Computed values

Cd2PbSiBi4 in I-42m
functional: PBEsol
calculated Eg: 0.00 eV

MnNb2Se6 in #12
functional: HSE06
remark: not the ground state
calculated Eg: 0.00 eV

La2Y3PdPt in #2, (001) in-plane biaxial strain of +1.5%
functional: vdW-DF-cx
calculated Eg: 0.00 eV

CsKCu2C4 in #123
functional: M08-HX
calculated Eg: 4.95 eV

ScNi2Pt2Au in #44, (001) in-plane biaxial strain of +0.8%
functional: PBEsol+DMFT
calculated Eg: 0.00 eV

ordered AlP0.5As0.5 in #31, under uniaxial strain of +2.4% in the [010] direction, other dimensions fixed
functional: PBEsol
calculated Eg: 1.40 eV

WCu8 in I4/mmm
functional: PBEsol
calculated Eg: 0.00 eV

GaBiS in #166
functional: LDA
calculated Eg: 0.00 eV